First-principles data

| crystal | symmetry | system | theory | remark | result |
|---|---|---|---|---|---|
| ZnGa₂SiAs₄ | I-42m | Li on the Zn site | DD-RSH-CAM | - | transition level above valence band (0/-1) 0.02 eV; transition level below conduction band (0/-1) 1.77 eV |
| CuBSeS | Cc | (010) surface, ending in Se over Cu | r2SCAN meta-GGA | - | outer atoms move out from slab middle (Se) 0.38 Å |
| Zr4Co3Rh | Pm | (001) surface, ending in Rh over Zr | r2SCAN meta-GGA | - | work function 3.91 eV |
| wurtzite ZnO | P63mc | Ag on Zn's site next to Mg on Zn's site | HSE06 hybrid DFT | - | binding energy (positive if they attract) (Fermi level at the valence band's top) 0.01 eV; binding energy (positive if they attract) (Fermi level at mid-gap) 0.03 eV; binding energy (positive if they attract) (Fermi level at the conduction band's bottom) 0.03 eV; binding energy (positive if they attract) (between neutral defects) 0.01 eV |
| CsSmSiS₄ | P2₁2₁2₁ | Mg on the Sm site | r²SCAN+rVV10 with HSE06 band edges | - | zero phonon line (electron capture at charge 0) 2.86 eV; relaxation energy (electron capture at charge 0) 1.16 eV; emission peak if radiative (electron capture at charge 0) 1.69 eV; emission width at 300 K (electron capture at charge 0) 0.61 eV |
| FeSi₄As₄ | P1 | H at an interstitial site | r²SCAN with HSE06 band edges | - | transition level above valence band (+1/-1) 1.46 eV; transition level below conduction band (+1/-1) 0.29 eV |
| anhydrous zinc sulfate | Pnma | interstitial O, at the defect's most favorable μ limit | r²SCAN with HSE06 band edges | By its imaginary polar vibration the perfect crystal would distort at 0 K, and these numbers are for the undistorted form | formation energy with Fermi level in mid gap 3.35 eV |
| Bi2Ti2O7 | C2/m | Ti vacancy | r²SCAN with HSE06 band edges | further charges may be stable | unpaired electrons (charge +4) 0.00; unpaired electrons (charge +3) 1; unpaired electrons (charge +2) 0.00; unpaired electrons (charge 0) 2; unpaired electrons (charge -1) 1; unpaired electrons (charge -2) 0.00 |
| ordered Ga₀.₅Al₀.₅P | R3m | Mg on the Ga site, at the defect's most favorable μ limit | r²SCAN with HSE06 band edges | - | formation energy with Fermi level at valence band top (charge 0) 1.68 eV; formation energy with Fermi level at valence band top (charge -1) 1.74 eV |
| Pd₃Te₂ | Cmcm | dilute Si solute | r2SCAN meta-GGA | it replaces Te; with a chemical potential of -0.46 eV for the replaced atom | heat of solution from its element -1.14 eV |
| alpha-Al2O3 | R-3c | Ge on Al's site next to Hf on Al's site | HSE06 hybrid DFT | - | binding energy (positive if they attract) (Ge_Al(+1) + Hf_Al(+1) → Ge_Al–Hf_Al(+2)) -0.38 eV; binding energy (positive if they attract) (Ge_Al(-1) + Hf_Al(+1) → Ge_Al–Hf_Al(0)) 1.41 eV; binding energy (positive if they attract) (Ge_Al(-1) + Hf_Al(0) → Ge_Al–Hf_Al(-1)) 1.42 eV; binding energy (positive if they attract) (Ge_Al(-1) + Hf_Al(-1) → Ge_Al–Hf_Al(-2)) 1.94 eV |
| Na₂Cu₄S₃ | C2/m | Na vacancy, Wyckoff position 4i (0.31, 0, 0.16) | HSE06 hybrid DFT | - | transition level above valence band (0/-1) 0.03 eV; transition level below conduction band (0/-1) 0.74 eV |
| YAG (yttrium aluminium garnet) | Ia-3d | Mg on the Al site, Wyckoff position 16a at (0, 0, 0), chemical potentials most favourable to the defect | r²SCAN with HSE06 band edges | - | formation energy with Fermi level at valence band top (charge +1) 1.66 eV; formation energy with Fermi level at valence band top (charge 0) 1.88 eV; formation energy with Fermi level at valence band top (charge -1) 3.05 eV |
| PtSi3P2 | P1 | O on P's site, site 1a at 0.94 0.56 0.6 | r²SCAN with HSE06 band edges | - | unpaired electrons (charge +1) 0.00; unpaired electrons (charge 0) 1; unpaired electrons (charge -1) 0.00 |
| Ca₅Si₂N₆ | C2/m | Al on the Si site, 4i site at (0.33, 0, 0.43), under the growth conditions most favorable for the defect | r²SCAN with HSE06 band edges | further charges may be stable | formation energy with Fermi level at valence band top (charge 0) 1.21 eV; formation energy with Fermi level at valence band top (charge -1) 1.76 eV |
| PZT 25/75 | I4mm | Pb on the Zr site | r²SCAN with HSE06 band edges | - | emission width at 300 K (hole capture at charge -2) 0.60 eV |
| Cu₃In₂GaSe₆ | C2 | (20-1) surface, top layer 3 Se, then Cu₃InGa₂, from the bulk band edges | HSE06 hybrid DFT | - | ionization energy 5.61 eV |
| silver bismuth tungstate | I-4 | (112) surface, top layer O, then 2 O, from the bulk band edges | r2SCAN meta-GGA | - | ionization energy 6.97 eV |
| CaSc2O4 | Cmcm | Sc vacancy, in the growth that favours it most | r²SCAN with HSE06 band edges | further charges may be stable | formation energy with Fermi level in mid gap 2.28 eV |
| hexagonal boron nitride | - | diffusion of N-site O via N vacancies, +2 charge state | CCSD(T) embedded in RPA+ | The guest and the vacancy have formal charges of one sign, so they may repel, and be kept together only by the definition; At the highest saddle the closed shell isn't the lowest electronic state; The region's orbitals weren't clearly set apart from the rest in both structures, so the two regions may not be alike; The program warned of embedding_orbital_count_uncertain; this method missed its lab check | migration barrier (within the (0 0 1) plane) 6.00 eV |
| 2H-gallium monophosphide | - | P on the Ga site | r²SCAN with HSE06 band edges | - | emission width at 300 K (electron capture at charge +1) 0.37 eV |
| Ti₂Ga₃ | P4/m | (110) surface, top layer a half layer of Ga, then Ti and, on the other side, top layer a half layer of Ga, then TiGa | r2SCAN meta-GGA | - | mean surface energy 1.71 J/m²; mean tensile surface stress averaged over directions 1.7 N/m |
| scheelite-type potassium tetraoxorhenate(VII) | - | (001) surface, top layer 2 O, then KRe, from the bulk band edges | HSE06 hybrid DFT | - | ionization energy 8.82 eV |
| BeZnGe₂As₄ | I-4 | - | r2SCAN meta-GGA | - | calculated band gap 0.91 eV |